{"formula": "O-precovered Ru(0001) (0.25 ML, hcp sites, 2×2)", "case": "O atom (bonded to N) of intact adsorbed NO, surface coverage 0.99 nm⁻²", "xc": "PBEsol ΔSCF on r²SCAN+rVV10 geometries", "remark": "not checked against measurements", "work-function-corrected O 1s binding energy shift vs. O with 2 bonded H neighbours in H₂O vapour (Φ of the adsorbate-free surface added) [eV]": -2.28}
{"formula": "a-InGaZnO₄ at a low density of 4.75 g/cm³", "case": "O atom (of a hydroxyl; neighbours Ga at 1.85 Å (which has 4 O), In at 2.40 Å (5 O), In at 2.46 Å (5 O); H at 1.009 Å; 1.01 Å from the defect) at interstitial H (charge -1; as a hydroxyl; nearest metals Ga at 2.4 Å, Zn at 2.5 Å, In at 2.5 Å, Zn at 3.0 Å and In at 3.0 Å)", "xc": "LAK ΔSCF on r²SCAN geometries", "remark": "a learned potential made the glass; it may ionize in a larger cell; metals trap two of the electrons, and in HSE06 such forms are almost never as stable as charge +1; without the cell's charged background, about 0.2 eV higher per unit of positive charge", "core-electron binding energy shift ΔCEBE of O 1s from the O mean in the defect-free film [eV]": 1.28}
{"formula": "bare a-Al₂O₃ surface", "case": "O atom (bonded to 2 H, and to Al of the surface; donating an H bond to O) of intact adsorbed H2O, surface coverage 0.90 nm⁻²", "xc": "r²SCAN ΔSCF on r²SCAN+rVV10 geometries", "remark": "not checked against measurements; one small patch, and a learned potential made the glass; at best metastable, as a reacted form is lower", "O 1s core-level shift with respect to O bound to 2 H atoms in gaseous H₂O [eV]": 0.15, "ΔBE_initial(O 1s) vs. O bonded to 2 H in H₂O(g) [eV]": 2.04, "final-state term of ΔBE(O 1s) vs. gas-phase H₂O (reference O bonded to 2 H) [eV]": -1.89}
{"formula": "a-HfO₂/a-InGa₃Zn₂O₈ stack", "case": "O atom (bonded to 1 H at 0.97 Å, 1 Ga at 1.84 Å and 1 In at 2.19 Å; bonded to the added H; 2.3 Å into the amorphous InGa3Zn2O8 from the interface) at C on O's site with added H (charge +4; spin moment 1 μB; 1.0 Å into the amorphous InGa3Zn2O8 from the interface) in a stack", "xc": "PBEsol ΔSCF on HSE06 geometries", "remark": "atoms' shifts narrowly missed their lab check; one small model of the interface; the mean of any spin-split line; includes a wider rearrangement of the stack; atoms move off their sites; a lower structure may be missing", "O 1s core-level shift with respect to the mean binding energy in the interior of a-InGa₃Zn₂O₈ without the defect [eV]": 2.04}
{"formula": "O(2×1)/Mo(110) with threefold-hollow adsorption at θ_O = 0.5", "case": "O atom (bonded to C, and to Mo of the surface) of intact adsorbed CoCp(CO)2, surface coverage 0.89 nm⁻²", "xc": "PBEsol ΔSCF on r²SCAN+rVV10 geometries", "remark": "not checked against measurements", "core-level O 1s binding-energy shift (relative to O bonded to C in gaseous CoCp(CO)2, after adding the adsorbate-free surface's work function) [eV]": -2.50}
{"formula": "quartz (silicon(IV) oxide)", "sg": "#154", "case": "(Zr_{Si} + Oᵢ) complex, charge 0, atom: O with 1 O at 1.52 Å, 1 Si at 1.68 Å and 1 Zr at 2.17 Å, bonded to the defect's own O", "xc": "HSE06 ΔSCF on r²SCAN geometries", "remark": "such values missed their lab check", "O 1s XPS chemical shift relative to the defect-free host [eV]": 1.54}
{"formula": "Ru/a-HfO₂/Ru junction with (0001)-oriented electrodes", "case": "O atom (bonded to 3 Hf at 2.02 to 2.15 Å; 1.6 Å from the defect's centre; 3.1 Å into the amorphous HfO2 from the electrode's outer plane) at an O vacancy (2.2 Å into the amorphous HfO2 from the electrode's outer plane) in a stack", "xc": "LAK ΔSCF on r²SCAN geometries", "remark": "atoms' shifts narrowly missed their lab check; one small model of the interface; the stack has a lower, rebuilt form; includes a wider rearrangement of the stack; the shift's zero is unsure by a few tenths of an eV", "O 1s BE shift (reference: mean peak position in defect-free amorphous HfO₂, 3–5.5 Å from the metal) [eV]": 0.04}
{"formula": "hafnium zirconate", "sg": "#7", "case": "Pt_{Hf}, polar orthorhombic phase, Hf and Zr in alternate (001) planes, charge 0, atom: O with 1 Hf at 2.01 Å and 2 Zr at 2.02 to 2.13 Å, 2.9 Å from the defect", "xc": "r²SCAN ΔSCF", "remark": "such values missed their lab check", "oxygen 1s core-electron binding energy minus its value at the same site in the defect-free lattice [eV]": -0.59, "O 1s binding energy minus its site-averaged value in the defect-free lattice [eV]": -0.37, "O 1s initial-state CLS vs. the equivalent site in defect-free bulk [eV]": -0.59, "screening contribution to the O 1s binding-energy shift with respect to the corresponding site in the pristine crystal [eV]": 0.00}
{"formula": "SiO₂ on Si₀.₇₅Ge₀.₂₅(110) biaxially strained to the Si lattice constant", "case": "O atom (bonded to 1 H at 0.99 Å and 2 Si at 1.74 to 1.88 Å; bonded to the added H; 1.1 Å into the amorphous SiO2 from the interface) at interstitial H (charge +1; 1.3 Å into the amorphous SiO2 from the interface) in a stack", "xc": "PBEsol ΔSCF on HSE06 geometries", "remark": "atoms' shifts narrowly missed their lab check; one small model of the interface", "O 1s core-level shift with respect to the mean binding energy in the interior of a-SiO₂ without the defect [eV]": 1.77, "initial-state part of ΔE_B(O 1s) w.r.t. the mean E_B of interior sites in amorphous SiO₂ with the defect absent [eV]": 2.76, "final-state shift ΔE_FS(O 1s) vs. the mean line inside a-SiO₂ without the defect [eV]": -0.99}
{"formula": "distorted cubic TaN(100) without adsorbates", "case": "O atom (bonded to O, and to Ta of the surface; one of 2 alike) of intact adsorbed O2, surface coverage 0.65 nm⁻²", "xc": "PBEsol ΔSCF on r²SCAN+rVV10 geometries", "remark": "not checked against measurements; the thin slab distorts; the surface is metastable, as it has a lower form; the slab is probably too thin, so it may be 0.4 eV off; at best metastable, as a reacted form is lower", "work-function-corrected O 1s binding energy shift vs. O with 2 bonded H neighbours in H₂O vapour (Φ of the adsorbate-free surface added) [eV]": -5.41}
{"formula": "zinc monoxide", "case": "(Cu_{Zn} + Va_{O}) complex, charge +1, atom: O with 1 Cu at 1.88 Å and 3 Zn at 1.93 to 1.98 Å, 1.9 Å from the defect", "xc": "PBEsol ΔSCF on r²SCAN geometries", "remark": "such values missed their lab check; less sure, as charge may have moved towards the hole", "O 1s XPS chemical shift relative to the defect-free host [eV]": 0.25}
{"formula": "amorphous InGaZnO_x (In/Ga/Zn molar ratio 2/1/1)", "case": "O atom (neighbours Ga at 1.84 Å (which has 4 O), Zn at 1.92 Å (4 O), In at 2.17 Å (6 O), In at 2.59 Å (5 O); 2.63 Å from the defect) at an O vacancy (charge 0; the missing O was bonded to 2 In and 1 Ga; nearest metals In at 1.6 Å, In at 1.8 Å, In at 2.7 Å, Ga at 2.8 Å and Ga at 3.4 Å)", "xc": "LAK ΔSCF on r²SCAN geometries", "remark": "not checked against measurements; a learned potential made the glass", "core-electron binding energy shift ΔCEBE of O 1s from the O mean in the defect-free film [eV]": 0.44}
{"formula": "rutile (titanium(IV) oxide)", "case": "Zn_{Ti}, charge -2, atom: O with 2 Ti at 1.87 to 1.88 Å and 1 Zn at 2.07 Å, 2.1 Å from the defect", "xc": "r²SCAN ΔSCF", "remark": "such values missed their lab check", "O 1s XPS chemical shift relative to the defect-free host [eV]": -0.17, "initial-state component of the oxygen 1s XPS chemical shift, referenced to the defect-free host [eV]": -0.18, "core-hole screening component of the oxygen 1s XPS chemical shift vs. the defect-free crystal [eV]": 0.01}
{"formula": "amorphous Ga-Zn-O with Ga:Zn = 1:1", "case": "O atom (of a hydroxyl; neighbours Ga at 1.85 Å (which has 4 O), Zn at 2.03 Å (4 O), Zn at 2.47 Å (3 O); H at 0.977 Å; 0.98 Å from the defect) at interstitial H (charge -1; as a hydroxyl; nearest metals Ga at 2.5 Å, Ga at 2.5 Å, Zn at 2.5 Å, Zn at 2.6 Å and Zn at 2.8 Å)", "xc": "HSE06 ΔSCF on r²SCAN geometries", "remark": "a learned potential made the glass; metals trap two of the electrons, and in HSE06 such forms are almost never as stable as charge +1; without the cell's charged background, about 0.2 eV higher per unit of positive charge", "core-electron binding energy shift ΔCEBE of O 1s from the O mean in the defect-free film [eV]": 0.86}
{"formula": "TiN(001)/a-SiO₂/TiN(001) stack with 1.7 extra O atoms per nm²", "case": "O atom (bonded to 2 Si at 1.60 to 1.63 Å with an angle of 135°; 3.6 Å into the amorphous SiO2 from the electrode's outer plane) in a stack", "xc": "LAK ΔSCF on r²SCAN geometries", "remark": "atoms' shifts narrowly missed their lab check; one small model of the interface; the shift's zero is unsure by a few tenths of an eV", "core-level shift (CLS) of O 1s from its mean binding energy in amorphous SiO₂ between 3 and 5.5 Å from the metal [eV]": 0.24}
{"formula": "amorphous InGaZnO_x (In/Ga/Zn molar ratio 4/1/1)", "case": "O atom (of a hydroxyl; neighbours In at 2.10 Å (which has 5 O), In at 2.13 Å (5 O); H at 1.014 Å; 1.01 Å from the defect) at interstitial H (charge -1; as a hydroxyl; nearest metals In at 2.4 Å, In at 2.4 Å, In at 2.5 Å, In at 2.9 Å and Ga at 3.0 Å)", "xc": "HSE06 ΔSCF on r²SCAN geometries", "remark": "a learned potential made the glass; metals trap two of the electrons, and in HSE06 such forms are almost never as stable as charge +1; includes a lasting rearrangement of the glass; without the cell's charged background, about 0.2 eV higher per unit of positive charge", "core-electron binding energy shift ΔCEBE of O 1s from the O mean in the defect-free film [eV]": 1.22}